Ti at the fcc Ir Σ9 (114)[1$\bar{1}$0] symmetric tilt GB (Ir substitutional site, 0.9 Å off the boundary plane, 1 solute/1.25 nm²) was studied in r2SCAN (remark: this method missed its lab check), where its segregation energy relative to a substitutional site in bulk Ir (negative = favorable segregation) equals -0.35 eV.